Calculated properties

Ba4SSe3 in Pmmm
functional: PBEsol
average volume per atom: 34 A^3/atom

Ti2SnO6 in P-31m
functional: MACE-MPA-0 (machine-learned potential)
average volume per atom: 11 A^3/atom